{"formula": "TlCuSe2", "sg": "I-42d, no. 122", "xc": "r2SCAN", "solar absorptance of an opaque sample [%]": 63, "visible light transmittance of a 10 nm film [%]": 52, "bandwidth of hyperbolic dispersion [eV]": 0.00, "mean interband ε″ (800–2500 nm)": 15}
{"formula": "Rb2NiBr4Cl2", "sg": "I4/mmm, no. 139", "xc": "r2SCAN+U+rVV10", "3d-projected local density of states at the Fermi level per eV per nickel atom": 0.17, "4p-projected local density of states at the Fermi level per eV per bromine atom": 0.59, "3p-projected local density of states at the Fermi level per eV per chlorine atom": 0.12}
{"formula": "TlCuMnS3", "sg": "P21/m", "xc": "r2SCAN", "ρλ product along the least favorable axis [×10⁻¹⁶ Ω m²]": 139, "transport spin polarisation [%]": 70}
{"formula": "CsLiPbS2", "sg": "C2/m, no. 12", "xc": "r2SCAN+rVV10", "electron effective mass for density of states calculations [m_0]": 0.72, "effective conduction band density of states (300 K) [cm^-3]": 1.5e+19, "CB1–CB2 separation [eV]": 0.38, "hole effective mass [m_0]": 2.5, "m*_DOS,h [m_0]": 5.8, "effective density of states for holes at T = 300 K [cm^-3]": 3.5e+20}
{"formula": "Na2LiCeF8", "sg": "P2/m, no. 10", "xc": "r2SCAN", "effective hole mass at right angles to that direction [m_0]": 22}
{"formula": "NaCuUS3", "sg": "Cmcm, no. 63", "xc": "r2SCAN shifted to the HSE06 gap", "calculated offset of the absorption onset above the band gap [eV]": 0.22, "absorption threshold for vertical transitions at α = 10 μm⁻¹ [eV]": 2.55, "absorption coefficient at 589 nm from direct transitions [per μm]": 0.00, "ideal PCE at 0.5 μm absorber thickness (direct transitions only) [%]": 12.8}
{"formula": "V4O7F5", "sg": "P1, no. 1", "xc": "r2SCAN+U", "Néel temperature [K]": 3.6, "mean-field estimate of the ordering temperature [K]": 7.6, "Weiss constant θ [K]": -2.3, "energy width of the spin-wave spectrum [meV]": 5.3, "maximum spin wave speed c_max [km s⁻¹]": 2.3, "minimum spin-wave velocity [km s⁻¹]": 0.41}
{"formula": "V2Mo6Cr", "sg": "P-3m1, no. 164", "xc": "r2SCAN", "C_abs/V of a small sphere in water (400–700 nm) [μm²/μm³]": 9.3, "C_abs/V of a small sphere in water (700–1350 nm) [μm²/μm³]": 3.4}
{"formula": "La2Pd4GaSn", "sg": "P-3m1, no. 164", "case": "Mössbauer hyperfine parameters of 119Sn", "xc": "r2SCAN", "δ_IS (Sn, rel. to CaSnO3 or SnO2) [mm/s]": 1.64, "Sn Mössbauer ΔE_Q [mm/s]": -0.64, "zz component of the Sn electric-field-gradient tensor in its principal axis system [×10²¹ V/m²]": 7.75, "tin electric field gradient (EFG) asymmetry parameter": 0.00}
{"formula": "SrLaCuAlO5", "sg": "Pbcm", "xc": "r2SCAN+U", "n(Al 3p) per atom summed over filled states": 0.7, "occupied Al 3p band center relative to the valence band maximum [eV]": -3.74, "n(O 2p) per atom summed over filled states": 5.1, "occupied O 2p band center relative to the valence band maximum [eV]": -2.61}
{"formula": "Zr2TiTe6", "sg": "C2/m, no. 12", "xc": "r2SCAN+rVV10", "plasma energy ħω_p [eV]": 2.09, "square root of the mean-square Fermi velocity [×10⁵ m/s]": 4.11, "ρλ [×10⁻¹⁶ Ω m²]": 50.7, "lowest plasma frequency ω_p [eV]": 1.38, "maximum plasma energy ħω_p [eV]": 2.41, "ρλ along the most favorable axis [×10⁻¹⁶ Ω m²]": 40.0}
{"formula": "Ca2PtZn5", "sg": "Cmcm, no. 63", "xc": "r2SCAN", "cell volume per atom [Å³/atom]": 19.1}
{"formula": "Na3HfV2S6", "sg": "C2/m", "xc": "r2SCAN", "hole eff. mass (4° from a) [m_0]": 3.1, "m_h* along b [m_0]": 3.6, "effective mass of holes at 4° to the ab-plane normal [m_0]": 6.4}
{"formula": "Ac(OH)Br2", "sg": "P21/m, no. 11", "xc": "r2SCAN+rVV10", "calculated SOC-corrected minimum direct gap [eV]": 4.81}
{"formula": "SbP5O14", "sg": "Pnma, no. 62", "xc": "HSE06", "calculated SOC-corrected band gap [eV]": 6.18}
{"formula": "ordered Zr0.5Ti0.5Sb", "sg": "P21, no. 4", "xc": "r2SCAN", "plasma energy ħω_p [eV]": 3.49, "square root of the mean-square Fermi velocity [×10⁵ m/s]": 4.49, "ρλ [×10⁻¹⁶ Ω m²]": 18.8, "lowest plasma frequency ω_p [eV]": 3.45, "maximum plasma energy ħω_p [eV]": 3.53, "ρλ along the most favorable axis [×10⁻¹⁶ Ω m²]": 18.2}